Computed values

[GGA-PBE] TiIrSi2 (space group P21/m, #11), uniaxial strain ε = +1.5% along [001]: density of states within about 0.2 eV of the Fermi level = 0.563 states/eV per atom
[GGA-PBE] ScMn4Ga4Al4 (space group I4/mmm, #139): largest spin moment on one atom = 1.970 μB
[r2SCAN+rVV10] maricite NaMnPO4 (space group Pnma), -1.5% biaxial strain in the (100) plane (remark: not the ground state): largest spin moment on one atom = 4.202 μB
[GGA-PBEsol] MnFePd3Co3 (space group P2/m, #10), (010) biaxial strain, ε = +4.5%: lattice constant a = 5.463 Å, lattice constant b = 3.453 Å, lattice constant c = 5.487 Å, density = 9.738 g/cm³, mean distance to the nearest neighbour = 2.563 Å, shortest distance from Fe to its first shell of neighbours = 2.570 Å